Computed values

* Na$_4$V$_2$O$_7$ in C2/m, #12: DFT-HSE06 computed energy band gap 4.91 eV
* Rh$_5$Ir$_2$Zn in I4/mmm, #139: DFT-r2SCAN ε$_2$^inter(0.5 eV) 218, ε$_2$^inter(0.75 eV) 148, ε$_2$^inter(1 eV) 107, ε$_2$^inter(1.25 eV) 73, ε$_2$^inter(1.5 eV) 53, ε$_2$^inter(2 eV) 34
* CaCo2Ga in Pmma: DFT-r2SCAN shortest Co–Co distance 2.40 Å, nearest-neighbour Co–Ga distance 2.55 Å, nearest-neighbour Ca–Co distance 2.86 Å
* ReF7 in P-1: r²SCAN with spin–orbit coupling E$_g$ (r2SCAN+SOC) 2.89 eV
* Cs$_2$SrCu$_2$Cl$_6$ in C2/m, #12: DFT-HSE06 computed energy band gap 4.23 eV
* BaPt$_3$AuGa in P$\bar{6}$m2, #187: DFT-r2SCAN Ga 4s orbital occupancy per atom 1.4, gallium 4s band centre (filled states only, Fermi level at zero) -6.84 eV, Ga 4p orbital occupancy per atom 2.3, gallium 4p band centre (filled states only, Fermi level at zero) -3.90 eV
* NbC$_2$H$_6$SeCl$_5$ in Cmc2$_1$, #36: r²SCAN+rVV10 Nb 4d orbital occupancy per atom 3.5, C 2p orbital occupancy per atom 3.4, DOS-weighted average of E − E$_{VBM}$ over occupied C 2p states -4.22 eV, H 1s orbital occupancy per atom 0.7, DOS-weighted average of E − E$_{VBM}$ over occupied H 1s states -5.15 eV, Se 4p orbital occupancy per atom 3.9
* C$_{20}$H$_{18}$N$_2$O$_8$ in P$\bar{1}$, #2: r²SCAN with spin–orbit coupling spin-orbit-induced spin splitting in the valence band 0.00 meV, α (VB spin splitting) 0.00 eV Å, conduction-band spin splitting Δ$_c$ 0.00 meV, spin-splitting coefficient α for conduction electrons 0.00 eV Å